Calculated properties

PBEsol predicts that LiAlTaP3 (space group Ama2) (+1.5% shear strain between [001] and [010]) has a mean distance to the nearest neighbour of 2.386 Å, a shortest distance from Li to its first shell of neighbours of 2.493 Å and a longest distance from Li to its first shell of neighbours of 2.577 Å.